Computed values

r2SCAN meta-GGA run on monoclinic NaBiCl4 (sodium tetrachlorobismuthate) (C2/m), atomically thin sheet, layer number N = 1 finished: ionization energy = 7.88 eV
DFT-LDA run on MoN (P63/mmc), (11-20) surface, 5.7 Å film finished: density of states within about 0.2 eV of the Fermi level = 0.599 states/eV per atom
PBE+D3(BJ) run on Ga4TeSe3 (P3m1), neutral H interstitial, 32-atom cell, from the pure elements finished: formation energy = 1.65 eV
DFT-LDA run on rhombohedral Pb2SSe (R-3m), (11-20) surface, film 8.6 angstroms in thickness (remark: doubtful: it includes the strain energy of another functional's geometry) finished: surface energy = 0.53 J/m2